{"compound": "Ag1 Ca2 O6 Te1", "space_group": "P1, no. 1", "method": "r2SCAN", "n(O 2p) per atom summed over filled states": 5.1, "mean energy of the filled oxygen 2p states measured from the valence band edge [eV]": -2.55}
{"compound": "Cl3 F1 Hg1 Tl2", "space_group": "Immm, no. 71", "method": "r²SCAN+rVV10", "n(Tl 6s) per atom summed over filled states": 2.0, "mean energy of the filled thallium 6s states measured from the valence band edge [eV]": -3.29, "n(Tl 6p) per atom summed over filled states": 0.5, "mean energy of the filled thallium 6p states measured from the valence band edge [eV]": -2.47, "n(Hg 5d) per atom summed over filled states": 9.9, "mean energy of the filled mercury 5d states measured from the valence band edge [eV]": -5.32}
{"compound": "Ba1 F6 Rb1 Zn1", "space_group": "Imma, no. 74", "method": "r2SCAN", "n(Rb 4p) per atom summed over filled states": 6.0, "mean energy of the filled rubidium 4p states measured from the valence band edge [eV]": -7.19, "n(Ba 5p) per atom summed over filled states": 5.9, "mean energy of the filled barium 5p states measured from the valence band edge [eV]": -8.66, "n(Zn 3d) per atom summed over filled states": 9.6, "mean energy of the filled zinc 3d states measured from the valence band edge [eV]": -4.87}
{"compound": "Pd7 Pt5", "space_group": "C2/m, no. 12", "method": "r2SCAN", "n(Pd 4d) per atom summed over filled states": 9.2, "band center ε_4d − E_F of occupied Pd states [eV]": -2.73, "n(Pt 5d) per atom summed over filled states": 8.9, "band center ε_5d − E_F of occupied Pt states [eV]": -3.07}
{"compound": "Cs2 O12 Pa1 U3", "space_group": "R-3m, no. 166", "method": "r2SCAN", "n(Cs 5p) per atom summed over filled states": 6.0, "band center ε_5p − E_F of occupied Cs states [eV]": -8.77, "n(Pa 6d) per atom summed over filled states": 1.5, "band center ε_6d − E_F of occupied Pa states [eV]": -4.85, "n(Pa 5f) per atom summed over filled states": 1.5, "band center ε_5f − E_F of occupied Pa states [eV]": -3.61}
{"compound": "Pd1 Pt2 Zn1", "space_group": "P4/mmm, no. 123", "method": "r2SCAN", "n(Pd 4d) per atom summed over filled states": 9.3, "band center ε_4d − E_F of occupied Pd states [eV]": -2.52, "n(Pt 5d) per atom summed over filled states": 9.2, "band center ε_5d − E_F of occupied Pt states [eV]": -2.99, "n(Zn 3d) per atom summed over filled states": 10, "band center ε_3d − E_F of occupied Zn states [eV]": -7.17}
{"compound": "Ca1 O8 Pu3 Rb4", "space_group": "R-3m, no. 166", "method": "r²SCAN+U", "n(O 2p) per atom summed over filled states": 4.9, "band center ε_2p − E_F of occupied O states [eV]": -3.90}
{"compound": "Bi1 O3 Sb1", "space_group": "R-3, no. 148", "method": "r²SCAN+rVV10", "n(Sb 5p) per atom summed over filled states": 1.5, "mean energy of the filled antimony 5p states measured from the valence band edge [eV]": -3.86, "n(O 2p) per atom summed over filled states": 5.0, "mean energy of the filled oxygen 2p states measured from the valence band edge [eV]": -3.24}
{"compound": "Bi4 Mg1 Rh6", "space_group": "P-6m2, no. 187", "method": "r2SCAN", "n(Rh 4d) per atom summed over filled states": 8.5, "band center ε_4d − E_F of occupied Rh states [eV]": -2.24, "n(Bi 6s) per atom summed over filled states": 1.7, "band center ε_6s − E_F of occupied Bi states [eV]": -11.87, "n(Bi 6p) per atom summed over filled states": 3.2, "band center ε_6p − E_F of occupied Bi states [eV]": -4.12}
{"compound": "Ni1 O6 Pt1 Sr2", "space_group": "P21/c, no. 14", "method": "r²SCAN+U", "n(Ni 3d) per atom summed over filled states": 8.1, "band center ε_3d − E_F of occupied Ni states [eV]": -3.20, "n(Pt 5d) per atom summed over filled states": 7.1, "band center ε_5d − E_F of occupied Pt states [eV]": -5.27, "n(O 2p) per atom summed over filled states": 5.1, "band center ε_2p − E_F of occupied O states [eV]": -2.63}
{"compound": "Nb2VMo2", "space_group": "R-3m", "method": "r2SCAN", "n(Nb 4d) per atom summed over filled states": 4.3, "band center ε_4d − E_F of occupied Nb states [eV]": -2.08, "n(V 3d) per atom summed over filled states": 3.8, "band center ε_3d − E_F of occupied V states [eV]": -1.53, "n(Mo 4d) per atom summed over filled states": 5.3, "band center ε_4d − E_F of occupied Mo states [eV]": -2.07}
{"compound": "orthorhombic CoSe2", "space_group": "Pnnm", "method": "r2SCAN", "n(Co 3d) per atom summed over filled states": 7.8, "band center ε_3d − E_F of occupied Co states [eV]": -2.11, "n(Se 4p) per atom summed over filled states": 4.3, "band center ε_4p − E_F of occupied Se states [eV]": -4.52}
{"compound": "Mn2FeRh9", "space_group": "P4/mmm", "method": "r2SCAN", "n(Mn 3d) per atom summed over filled states": 5.5, "band center ε_3d − E_F of occupied Mn states [eV]": -2.85, "n(Fe 3d) per atom summed over filled states": 6.4, "band center ε_3d − E_F of occupied Fe states [eV]": -3.60, "n(Rh 4d) per atom summed over filled states": 8.3, "band center ε_4d − E_F of occupied Rh states [eV]": -2.84}
{"compound": "SrCePd2Sn4", "space_group": "Amm2", "method": "r2SCAN", "n(Sn 5s) per atom summed over filled states": 1.4, "band center ε_5s − E_F of occupied Sn states [eV]": -7.63, "n(Sn 5p) per atom summed over filled states": 2.9, "band center ε_5p − E_F of occupied Sn states [eV]": -2.76}
{"compound": "La6AuTe2", "space_group": "P-62m", "method": "r²SCAN+rVV10", "n(La 5d) per atom summed over filled states": 2.3, "band center ε_5d − E_F of occupied La states [eV]": -1.65, "n(La 4f) per atom summed over filled states": 0.1, "band center ε_4f − E_F of occupied La states [eV]": -1.41, "n(Au 5d) per atom summed over filled states": 9.4, "band center ε_5d − E_F of occupied Au states [eV]": -5.13}
{"compound": "K1 Mn1 O8 Se2", "space_group": "P-1, no. 2", "method": "r2SCAN", "n(O 2p) per atom summed over filled states": 4.9, "mean energy of the filled oxygen 2p states measured from the valence band edge [eV]": -3.51}
{"compound": "Br8 La1 Pb2 Tl1", "space_group": "P2/m, no. 10", "method": "r²SCAN+rVV10", "n(La 5d) per atom summed over filled states": 1.6, "n(La 4f) per atom summed over filled states": 0.2, "mean energy of the filled lanthanum 4f states measured from the valence band edge [eV]": -1.51, "n(Br 4p) per atom summed over filled states": 5.4, "mean energy of the filled bromine 4p states measured from the valence band edge [eV]": -1.88}
{"compound": "La3NiGe3", "space_group": "C2/m", "method": "r2SCAN", "n(La 5d) per atom summed over filled states": 2.2, "band center ε_5d − E_F of occupied La states [eV]": -2.06, "n(La 4f) per atom summed over filled states": 0.2, "band center ε_4f − E_F of occupied La states [eV]": -1.54, "n(Ni 3d) per atom summed over filled states": 8.8, "band center ε_3d − E_F of occupied Ni states [eV]": -1.76}
{"compound": "B3 Cr3 Rh1", "space_group": "Cmcm, no. 63", "method": "r2SCAN", "n(Cr 3d) per atom summed over filled states": 5.0, "band center ε_3d − E_F of occupied Cr states [eV]": -2.41, "n(Rh 4d) per atom summed over filled states": 8.1, "band center ε_4d − E_F of occupied Rh states [eV]": -3.78, "n(B 2p) per atom summed over filled states": 2.6, "band center ε_2p − E_F of occupied B states [eV]": -4.85}
{"compound": "C15H13ClN2O2", "space_group": "P-1, no. 2", "method": "r²SCAN+rVV10", "n(C 2p) per atom summed over filled states": 2.7, "mean energy of the filled carbon 2p states measured from the valence band edge [eV]": -5.15, "n(H 1s) per atom summed over filled states": 0.7, "mean energy of the filled hydrogen 1s states measured from the valence band edge [eV]": -6.05, "n(O 2p) per atom summed over filled states": 4.4, "mean energy of the filled oxygen 2p states measured from the valence band edge [eV]": -4.04}
{"compound": "Ba3Au3Zn2", "space_group": "Cmcm", "method": "r2SCAN", "n(Ba 5p) per atom summed over filled states": 6.0, "band center ε_5p − E_F of occupied Ba states [eV]": -14.17, "n(Au 5d) per atom summed over filled states": 9.8, "band center ε_5d − E_F of occupied Au states [eV]": -4.64, "n(Zn 3d) per atom summed over filled states": 10, "band center ε_3d − E_F of occupied Zn states [eV]": -7.62}
{"compound": "NaTi2(PO4)3", "space_group": "R-3c", "method": "r2SCAN", "n(Ti 3d) per atom summed over filled states": 1.9, "mean energy of the filled titanium 3d states measured from the valence band edge [eV]": -4.13, "n(P 3p) per atom summed over filled states": 1.0, "mean energy of the filled phosphorus 3p states measured from the valence band edge [eV]": -5.35, "n(O 2p) per atom summed over filled states": 5.0, "mean energy of the filled oxygen 2p states measured from the valence band edge [eV]": -3.06}
{"compound": "MnPt3Ga2", "space_group": "C2/m", "method": "r2SCAN", "n(Mn 3d) per atom summed over filled states": 5.5, "band center ε_3d − E_F of occupied Mn states [eV]": -3.35, "n(Pt 5d) per atom summed over filled states": 9.0, "band center ε_5d − E_F of occupied Pt states [eV]": -4.17, "n(Ga 4s) per atom summed over filled states": 1.1, "band center ε_4s − E_F of occupied Ga states [eV]": -8.00}
{"compound": "Br6 Cd2 Hg1 In2", "space_group": "P2/m, no. 10", "method": "r²SCAN+rVV10", "n(In 5p) per atom summed over filled states": 1.5, "n(Br 4p) per atom summed over filled states": 5.5, "band center ε_4p − E_F of occupied Br states [eV]": -4.01}
{"compound": "BaPd6In6", "space_group": "Immm", "method": "r2SCAN", "n(Ba 5p) per atom summed over filled states": 5.9, "band center ε_5p − E_F of occupied Ba states [eV]": -13.54, "n(Pd 4d) per atom summed over filled states": 9.3, "band center ε_4d − E_F of occupied Pd states [eV]": -3.02, "n(In 5s) per atom summed over filled states": 1.2, "band center ε_5s − E_F of occupied In states [eV]": -5.49}
{"compound": "B1 Ca1 F1 O3 Ra1", "space_group": "Cm, no. 8", "method": "r2SCAN", "n(B 2p) per atom summed over filled states": 1.1, "mean energy of the filled boron 2p states measured from the valence band edge [eV]": -3.91, "n(O 2p) per atom summed over filled states": 5.2, "mean energy of the filled oxygen 2p states measured from the valence band edge [eV]": -2.33, "n(F 2p) per atom summed over filled states": 5.8, "mean energy of the filled fluorine 2p states measured from the valence band edge [eV]": -3.89}
{"compound": "Sc2Rh2Ga3Ge", "space_group": "Cm", "method": "r2SCAN", "n(Sc 3d) per atom summed over filled states": 1.8, "band center ε_3d − E_F of occupied Sc states [eV]": -2.07, "n(Rh 4d) per atom summed over filled states": 8.4, "band center ε_4d − E_F of occupied Rh states [eV]": -2.73, "n(Ga 4s) per atom summed over filled states": 1.1, "band center ε_4s − E_F of occupied Ga states [eV]": -6.91}
{"compound": "In1 Nb1 S2", "space_group": "P-6m2, no. 187", "method": "r2SCAN", "n(In 5s) per atom summed over filled states": 1.5, "band center ε_5s − E_F of occupied In states [eV]": -4.28, "n(In 5p) per atom summed over filled states": 1.3, "n(Nb 4d) per atom summed over filled states": 4.2, "n(S 3p) per atom summed over filled states": 4.4, "band center ε_3p − E_F of occupied S states [eV]": -3.97}
{"compound": "MnPd6Pt5", "space_group": "Cmmm", "method": "r2SCAN", "n(Mn 3d) per atom summed over filled states": 5.4, "band center ε_3d − E_F of occupied Mn states [eV]": -2.75, "n(Pd 4d) per atom summed over filled states": 9.3, "band center ε_4d − E_F of occupied Pd states [eV]": -2.78, "n(Pt 5d) per atom summed over filled states": 9.0, "band center ε_5d − E_F of occupied Pt states [eV]": -3.01}
{"compound": "In1 Pd2 U2", "space_group": "P4/mbm, no. 127", "method": "r2SCAN", "n(In 5s) per atom summed over filled states": 1.1, "band center ε_5s − E_F of occupied In states [eV]": -5.57, "n(In 5p) per atom summed over filled states": 2.0, "band center ε_5p − E_F of occupied In states [eV]": -2.15}
{"compound": "La2 Na3 Pu1 S6", "space_group": "C2/m, no. 12", "method": "r²SCAN+rVV10", "n(S 3p) per atom summed over filled states": 4.8, "mean energy of the filled sulfur 3p states measured from the valence band edge [eV]": -2.64}
{"compound": "C18H10N2S2", "space_group": "Pmn21", "method": "r²SCAN+rVV10", "n(S 3p) per atom summed over filled states": 3.9, "mean energy of the filled sulfur 3p states measured from the valence band edge [eV]": -3.48}